1. tetragonal MgZnSe2 (space group P-4m2), Rh incorporated on the Mg sublattice (RhMg), atomically ordered alloy, each species in equilibrium with its pure elemental phase: HSE06 (remark: a hybrid suits this metal reservoir poorly; not checked against measurements) defect formation energy at mid-gap 3.02 eV, defect charge state q (EF at midgap) 0.00 e, defect formation energy ΔHD,q (q = +2, EF = EV) 2.34 eV, defect formation energy ΔHD,q (q = +1, EF = EV) 2.44 eV, defect formation energy ΔHD,q (q = 0, EF = EV) 3.02 eV, defect formation energy ΔHD,q (q = -1, EF = EV) 5.29 eV
2. MgZnO2 (space group Pmc21), Na on Mg's site, an ordered alloy, with the pure elements as reservoirs: rev-vdW-DF2 with HSE06 band edges (remark: not checked against measurements) defect formation energy at mid-gap 4.01 eV, defect charge state q (EF at midgap) -1 e